a shorted capacitor of wurtzite GaN (0001) between W-ended WN(0001) electrodes (8 cation planes thick, NiAs-type WN strained to fit the film, single domain, planes counted from the interface that the polarization points away from) was studied in r²SCAN+rVV10 (remark: not checked against measurements; an interface reacted), where its out-of-plane polar cation-anion offset in cation plane 7 equals 0.67 Å and its out-of-plane polar cation-anion offset in cation plane 8 equals -1.13 Å.

Within r²SCAN+rVV10, a wurtzite-phase GaN (0001) layer between two grounded Hf-terminated HfN (111) contacts (8 cation planes thick, rock-salt HfN strained to fit the film, single domain, planes counted from the interface that the polarization points away from) (remark: not checked against measurements; an interface reacted) is found to have an out-of-plane polar cation-anion offset in cation plane 7 of 0.64 Å and an out-of-plane polar cation-anion offset in cation plane 8 of -1.91 Å.

Within r²SCAN+rVV10, a wurtzite-phase Al₀.₆₇Sc₀.₃₃N (0001) layer between two grounded N-terminated ZrN (111) contacts (8 cation planes thick, ordered alloy with zigzag chains of the rarer cation, rock-salt ZrN strained to fit the film, abrupt single-domain model, planes counted from the interface that the polarization points away from) (remark: not checked against measurements; an electrode reconstructed) is found to have an out-of-plane polar cation-anion offset in cation plane 7 of 0.46 Å and an out-of-plane polar cation-anion offset in cation plane 8 of 0.47 Å.

a (001)-oriented SrNbO₃/P4mm-PbZr₀.₅Ti₀.₅O₃/SrNbO₃ heterostructure with NbO₂-terminated electrodes under short-circuit boundary conditions (17 cation planes thick, ending in PbO, ordered alloy, cubic perovskite SrNbO3 strained to fit the film, abrupt single-domain model, planes counted from the interface that the polarization points away from) was studied in r²SCAN+rVV10 (remark: not checked against measurements), where its out-of-plane polar cation-anion offset in cation plane 7 equals 0.47 Å, its out-of-plane polar cation-anion offset in cation plane 8 equals 0.35 Å, its out-of-plane polar cation-anion offset in cation plane 9 equals 0.46 Å, its out-of-plane polar cation-anion offset in cation plane 10 equals 0.34 Å, its out-of-plane polar cation-anion offset in cation plane 11 equals 0.45 Å and its out-of-plane polar cation-anion offset in cation plane 12 equals 0.32 Å.